{"formula": "Zr3TaC2N2", "sg": "R-3m", "case": "(0001) biaxial strain, ε = -1%", "xc": "PET-OMat-S (machine-learned potential)", "E_strained − E_unstrained [meV atom⁻¹]": 3.469, "mean in-plane stress σ∥ (positive = tensile) [GPa]": -4.644}
{"formula": "GaAl4As2Sb3", "sg": "I-4m2", "case": "(001) biaxial strain, ε = -1.5%", "xc": "PET-OMat-S+D3(BJ) (machine-learned potential)", "E_strained − E_unstrained [meV atom⁻¹]": 3.335, "mean in-plane stress σ∥ (positive = tensile) [GPa]": -1.353}
{"formula": "SrAuAs", "sg": "P-6m2", "case": "+2.4% biaxial (0001) strain at constant perpendicular cell length", "xc": "PET-OMat-S (machine-learned potential)", "E_strained − E_unstrained [meV atom⁻¹]": 15.86, "mean in-plane stress σ∥ (positive = tensile) [GPa]": 3.836}
{"formula": "MnCo4Te6", "sg": "R-3", "case": "(0001) biaxial strain, ε = -3%", "xc": "r2SCAN meta-GGA", "remark": "not the ground state; doubtful", "E_strained − E_unstrained [meV atom⁻¹]": 10.49, "mean in-plane stress σ∥ (positive = tensile) [GPa]": -3.142}
{"formula": "L10 AuCu", "sg": "P4/mmm", "case": "+0.8% [110] uniaxial strain", "xc": "PET-MAD-S 1.6 (machine-learned potential)", "E_strained − E_unstrained [meV atom⁻¹]": 0.128, "σ (uniaxial, tension positive) [GPa]": 0.359}
{"formula": "LaTeSe2O", "sg": "P4/nmm", "case": "(001) biaxial strain, ε = +2.25%", "xc": "r2SCAN meta-GGA", "remark": "doubtful", "E_strained − E_unstrained [meV atom⁻¹]": 12.07}
{"formula": "PtAg3Cu4", "sg": "Pmm2", "case": "(100) biaxial strain, ε = +0.5%", "xc": "MACE-MPA-0 (machine-learned potential)", "E_strained − E_unstrained [meV atom⁻¹]": 0.241, "mean in-plane stress σ∥ (positive = tensile) [GPa]": 0.509}
{"formula": "thortveitite-type In2Ge2O7", "sg": "C2/m", "case": "[001], [010] shear strain component = +4.5%", "xc": "r²SCAN+D3(BJ)", "E_strained − E_unstrained [meV atom⁻¹]": 5.356, "shear stress [GPa]": 2.949}
{"formula": "B19 TiPt", "sg": "Pmma", "case": "-2% biaxial strain in the (100) plane", "xc": "MEAM (force field)", "E_strained − E_unstrained [meV atom⁻¹]": 14.99, "mean in-plane stress σ∥ (positive = tensile) [GPa]": -7.956}
{"formula": "BiNbO4", "sg": "C2/c", "case": "(010) biaxial strain, ε = -0.75%", "xc": "r2SCAN meta-GGA", "E_strained − E_unstrained [meV atom⁻¹]": 1.545, "mean in-plane stress σ∥ (positive = tensile) [GPa]": -2.280}
{"formula": "Nb5Te4", "sg": "I4/m", "case": "+3% [001] uniaxial strain, lateral dimensions fixed", "xc": "r2SCAN meta-GGA", "remark": "doubtful", "E_strained − E_unstrained [meV atom⁻¹]": 3.573}
{"formula": "Fe3GaN", "sg": "Cmcm", "case": "+1.5% biaxial strain in the (001) plane, other dimensions held", "xc": "HSE06 hybrid DFT", "remark": "doubtful", "E_strained − E_unstrained [meV atom⁻¹]": 2.734, "mean in-plane stress σ∥ (positive = tensile) [GPa]": 2.554}
{"formula": "SnGe", "sg": "Amm2", "case": "-0.5% [100] uniaxial strain", "xc": "r2SCAN meta-GGA", "remark": "doubtful", "E_strained − E_unstrained [meV atom⁻¹]": 0.138}
{"formula": "B19 VPt", "sg": "Pmma", "case": "+3.6% uniaxial strain along [100], other dimensions held", "xc": "MEAM (force field)", "E_strained − E_unstrained [meV atom⁻¹]": 24.13, "σ (uniaxial, tension positive) [GPa]": 13.63}
{"formula": "Zr2Zn3Al3", "sg": "Pmmm", "case": "(100) biaxial strain, ε = -1.5%", "xc": "PET-MAD-S 1.6 (machine-learned potential)", "E_strained − E_unstrained [meV atom⁻¹]": 4.205, "mean in-plane stress σ∥ (positive = tensile) [GPa]": -2.741}
{"formula": "Hg3ZnSe4", "sg": "Amm2", "case": "(100) biaxial strain, ε = +1%", "xc": "SOGGA", "E_strained − E_unstrained [meV atom⁻¹]": 1.334, "mean in-plane stress σ∥ (positive = tensile) [GPa]": 0.830}
{"formula": "ZnCN2", "sg": "R-3m", "case": "+2% [1-100] uniaxial strain, lateral dimensions fixed", "xc": "rev-vdW-DF2", "E_strained − E_unstrained [meV atom⁻¹]": 1.880, "σ (uniaxial, tension positive) [GPa]": 2.863}
{"formula": "Ga2Al2BAs5", "sg": "R3m", "case": "-2.4% [0001] uniaxial strain", "xc": "DFT (PBEsol)", "E_strained − E_unstrained [meV atom⁻¹]": 5.747, "σ (uniaxial, tension positive) [GPa]": -3.625}
{"formula": "Sn6GeSi5", "sg": "P3m1", "case": "(11-20) biaxial strain, ε = -0.75%", "xc": "DFT (PBEsol)", "E_strained − E_unstrained [meV atom⁻¹]": 0.769, "mean in-plane stress σ∥ (positive = tensile) [GPa]": -0.739}
{"formula": "AgCuHgGeS4", "sg": "I-4", "case": "-3% uniaxial strain along [100]", "xc": "r2SCAN meta-GGA", "E_strained − E_unstrained [meV atom⁻¹]": 2.343, "σ (uniaxial, tension positive) [GPa]": -1.119}
{"formula": "TaVAl6", "sg": "Cmmm", "case": "+2% biaxial strain in the (010) plane, other dimensions held", "xc": "r2SCAN meta-GGA", "remark": "doubtful", "E_strained − E_unstrained [meV atom⁻¹]": 12.96}
{"formula": "hcp Al", "case": "[0001], [11-20] shear strain component = +3.6%", "xc": "BEEF-vdW", "remark": "doubtful: the k-mesh, or the interpolation on it, may be too coarse", "E_strained − E_unstrained [meV atom⁻¹]": 1.393, "shear stress [GPa]": 0.691}
{"formula": "BeO", "sg": "P4_2/mnm", "case": "(100) biaxial strain, ε = +3%", "xc": "PET-MAD-S 1.6+D3(BJ) (machine-learned potential)", "E_strained − E_unstrained [meV atom⁻¹]": 16.59, "mean in-plane stress σ∥ (positive = tensile) [GPa]": 12.33}
{"formula": "Fr2ZnCdAs2", "sg": "P-6m2", "case": "+1% biaxial strain in the (0001) plane", "xc": "SG4", "E_strained − E_unstrained [meV atom⁻¹]": 1.753, "mean in-plane stress σ∥ (positive = tensile) [GPa]": 0.929}
{"formula": "YIn5AlN7", "sg": "R3m", "case": "+1% biaxial strain in the (0001) plane", "xc": "PET-OMAD-S (machine-learned potential)", "E_strained − E_unstrained [meV atom⁻¹]": 2.838, "mean in-plane stress σ∥ (positive = tensile) [GPa]": 3.666}
{"formula": "Sr2CoWO6", "sg": "Fm-3m", "case": "(001) biaxial strain, ε = -0.8%", "xc": "PET-OMat-S (machine-learned potential)", "E_strained − E_unstrained [meV atom⁻¹]": 1.173, "mean in-plane stress σ∥ (positive = tensile) [GPa]": -1.827}
{"formula": "tetragonal HfO2", "case": "+1.6% [110] uniaxial strain", "xc": "PET-OMat-S (machine-learned potential)", "E_strained − E_unstrained [meV atom⁻¹]": 3.757, "σ (uniaxial, tension positive) [GPa]": 6.673}
{"formula": "Nb12WO33", "sg": "C2", "case": "+1% biaxial strain in the (100) plane", "xc": "DFT (PBEsol)", "E_strained − E_unstrained [meV atom⁻¹]": 1.729, "mean in-plane stress σ∥ (positive = tensile) [GPa]": 2.180}
{"formula": "AuRhO2", "sg": "R-3m", "case": "[1-100], [0001] shear strain component = +3.6%", "xc": "BLYP", "E_strained − E_unstrained [meV atom⁻¹]": 1.531, "shear stress [GPa]": 0.984}
{"formula": "Gd2CN2O2", "sg": "P-3m1", "case": "(0001) biaxial strain, ε = +0.75%", "xc": "PET-OMat-S (machine-learned potential)", "E_strained − E_unstrained [meV atom⁻¹]": 0.905, "mean in-plane stress σ∥ (positive = tensile) [GPa]": 1.290}
{"formula": "Cs2NbI6", "sg": "Fm-3m", "case": "(110) biaxial strain, ε = -2.4%", "xc": "r2SCAN meta-GGA", "E_strained − E_unstrained [meV atom⁻¹]": 3.825, "mean in-plane stress σ∥ (positive = tensile) [GPa]": -0.587}
{"formula": "SnGeSeTe", "sg": "R3m", "case": "(10-10) biaxial strain, ε = -1%", "xc": "mBEEF", "E_strained − E_unstrained [meV atom⁻¹]": 1.493, "mean in-plane stress σ∥ (positive = tensile) [GPa]": -0.892}